Calculated properties

r2SCAN meta-GGA run on Cr4SiSe8 (F-43m) finished: atomic volume = 21.7 Å3/atom